Compound, Symmetry, System, Method, Remark, Surface formation energy [J/m²]
AuAl8, I4/mmm, "(001) surface, 4.0 Å thick film", LDA, doubtful: it includes the strain energy of another functional's geometry, 1.08
CaRh2GaSi, P4/nmm, "(100) surface, 8.2 Å film", HISS, doubtful: it includes the strain energy of another functional's geometry, 1.44
Cd2Hg3Te5, Imm2, "(100) surface, 6.9 Å film", MACE-MPA-0 (machine-learned potential), -, 0.13
In3Ga2Te3Se2, I4/mmm, "(100) surface, 6.2 Å thick film", HSE06, doubtful: it includes the strain energy of another functional's geometry, 0.28
Cu2HgSiS3Se, Cm, "(010) surface, 7.8 Å film", PET-OMat-S (machine-learned potential), -, 0.34
SnHg3S4, I-42m, "(100) surface, 6.0 Å thick film", optB88-vdW, doubtful: it includes the strain energy of another functional's geometry, 0.60
ScTa4Fe5, P4/mmm, "(110) surface, 8.6 Å thick film", PET-OMat-S (machine-learned potential), -, 2.18
MgHfBi, P4/nmm, "(100) surface, 10.8 Å film", r2SCAN, -, 1.13
MgNi2Cu3, R-3m, "(0001) surface, 12.5 Å thick film", HSEsol, doubtful: it includes the strain energy of another functional's geometry, 1.27
Ag2SiSeTe2, Cmc2_1, "(010) surface, 3.7 Å thick film", LDA, doubtful: it includes the strain energy of another functional's geometry, 0.31
LaNi3Zn2, Cmcm, "(110) surface, 6.1 Å thick film", vdW-DF3-opt2, doubtful: it includes the strain energy of another functional's geometry, 1.44
high-temperature La2WO6, -, "(100) surface, 11.0 Å thick film", HISS+SOC, doubtful: it includes the strain energy of another functional's geometry, 1.06
KCuH2, C2/m, "(110) surface, 12.5 Å film", HSE06, doubtful: it includes the strain energy of another functional's geometry, 0.35
LiTl, Pm-3m, "(110) surface, 12.1 Å film", r2SCAN, doubtful, 0.48
Nb3Pd, Cmmm, "(010) surface, 4.4 Å film", HSE12s, doubtful: it includes the strain energy of another functional's geometry, 2.17
Rh2Pd7, P-31m, "(10-10) surface, 8.2 Å thick film", HSE06, doubtful: it includes the strain energy of another functional's geometry, 1.73